1. Ga2Al2N3As (space group Pmm2): DFT-PBEsol formation energy from the elements -0.62 eV atom⁻¹
2. InYF6 (space group Fm-3m): DFT-PBEsol CBM effective mass 0.66 m_0
3. Al3GaN3P (space group Cm): DFT-PBEsol (remark: doubtful) density of electronic states g(E) within roughly 0.2 eV on either side of the Fermi level 0.046 states/eV per atom
4. PtNO2F6 (space group Cmmm), at 3 GPa: rVV10 lowest zone-center optical phonon frequency (negative if imaginary) -42.60 cm⁻¹
5. CaCdNH (space group P63mc): DFT-r2SCAN ε_s 11.7
6. AuGaS2 (space group R-3m): DFT (LDA) CBM effective mass 0.23 m_0
7. TiSi3C4 (space group P3m1), +2.4% uniaxial strain along [1-100]: GFN1-xTB (tight binding) volume 11.4 A^3/atom
8. InVSbF6 (space group P3): r2SCAN+rVV10 CBM effective mass 0.77 m_0
9. AlBrI2 (space group Cm): DFT (LDA) theoretical energy band gap 2.28 eV
10. NiZnSb (space group F-43m): DFT (LDA) formation energy from the elements -0.19 eV atom⁻¹
11. ZrSe2 (space group R-3m): r2SCAN+D3(BJ) max. Γ phonon freq. (computed cell) 260.7 cm⁻¹
12. AlAg (space group P42/mmc): AM05 theoretical energy band gap 0.00 eV
13. NbAlMg2O6 (space group Fm-3m): DFT-HSE06 theoretical energy band gap 3.19 eV
14. Zn5Mn (space group Cmmm): DFT-PBEsol (remark: without LO-TO splitting) highest Γ-point phonon frequency 235 cm⁻¹
15. FeLaBa2O6 (space group Fm-3m): SevenNet-0 (machine-learned potential) (remark: not the ground state; without LO-TO splitting) highest Γ-point phonon frequency 548 cm⁻¹
16. Al4Cu3Ti (space group P4/mmm): DFT-PBEsol elastic stiffness c33 127.8 GPa, elastic stiffness c44 62.86 GPa, Poisson's ratio (Voigt–Reuss–Hill average) 0.345, v_L (polycrystal) 5.865 km s⁻¹, aggregate shear-wave velocity V_S 2.855 km s⁻¹, θ_D from elastic constants 399.1 K
17. Hg3Se2Te (space group P3m1): PET-OMat-S (machine-learned potential) elastic stiffness c44 11.72 GPa, Poisson's ratio (Voigt–Reuss–Hill average) 0.335, v_L (polycrystal) 2.731 km s⁻¹, aggregate shear-wave velocity V_S 1.360 km s⁻¹, θ_D from elastic constants 141.8 K
18. InMg3Ni2Rh2 (space group Fmmm): DFT-r2SCAN longest Rh–neighbour distance in the first coordination sphere 2.681 Å
19. WAg2Se4 (space group I-42m): rev-vdW-DF2 directionally averaged hole effective mass (harmonic mean) 0.729 m_0
20. Hg3Ni2Zr (space group P6/mmm): DFT-r2SCAN density of electronic states g(E) within roughly 0.2 eV on either side of the Fermi level 0.677 states/eV per atom
21. Sn4GeSi3 (space group R3m), strained +2.25% in shear between [1-100] and [0001]: DFT-PBEsol (remark: doubtful) density of electronic states g(E) within roughly 0.2 eV on either side of the Fermi level 0.223 states/eV per atom
22. NbTi5N6 (space group P-3m1): DFT-PBEsol elastic stiffness c33 514.9 GPa, elastic stiffness c44 229.0 GPa, Poisson's ratio (Voigt–Reuss–Hill average) 0.242, v_L (polycrystal) 9.608 km s⁻¹, aggregate shear-wave velocity V_S 5.608 km s⁻¹, θ_D from elastic constants 874.5 K
23. HfAgCuMgTe4 (space group I-4): DFT-r2SCAN ε_s 10.3
24. AlGaIn3Sb5 (space group R3m): DFT-r2SCAN lowest zone-center optical phonon frequency (negative if imaginary) 28.22 cm⁻¹, average lattice thermal conductivity at 300 K 11.41 W m-1 K-1, κ_L perpendicular to c at 300 K 13.02 W m-1 K-1, phonon thermal conductivity along the c-axis at 300 K 8.190 W m-1 K-1, directionally averaged lattice thermal conductivity at 300 K without isotope scattering 11.52 W m-1 K-1
25. Mo2VTi2 (space group R-3m): BLYP volume 16.2 A^3/atom
26. Rh3Ca2As (space group R-3m), -1% (0001) biaxial strain: DFT-HSE06 theoretical energy band gap 0.00 eV
27. ZnLi2SiSe4 (space group I-4): DFT (LDA) theoretical energy band gap 2.63 eV
28. SnIn2Se (space group I-42d): DFT-r2SCAN lattice parameter along the a axis 6.381 Å, unit-cell parameter c 13.03 Å, calculated density 5.349 g/cm3, average distance from each atom to its closest neighbor 2.779 Å
29. Sn2AgTe3 (space group Immm), +2% strain applied along the [010] axis: DFT (LDA) density of electronic states g(E) within roughly 0.2 eV on either side of the Fermi level 0.370 states/eV per atom, strain-induced change in total energy 3.888 meV/atom, uniaxial stress σ (positive in tension) 2.131 GPa
30. Lu2BiSbO8 (space group C2): DFT-r2SCAN lowest zone-center optical phonon frequency (negative if imaginary) 90.79 cm⁻¹, mean high-frequency relative permittivity 4.932, directionally averaged long-wavelength refractive index 2.221
31. Ga3MgO (space group Pm-3m): MACE-MPA-0 (machine-learned potential) (remark: without LO-TO splitting) highest Γ-point phonon frequency 209 cm⁻¹
32. Mn2AlB2 MAB phase (space group Cmmm): LAK magnetic moment 0.93 Bohr magnetons per atom